Computed values

Within r²SCAN+rVV10, the ligand transfer F* + SOCl2 → Cl* + SOFCl, which hands Cl to a top Hf atom (originally bonded to 6 F) on a-HfF4 (in-plane supercell area: 1.39 nm2) (remark: one site of one small amorphous model) is found to have a length of the new Cl-Hf bond in the product of 2.31 Å.